formula  symmetry  functional  formation energy [eV/atom]
YMgIr  P-62m  r²SCAN  -0.71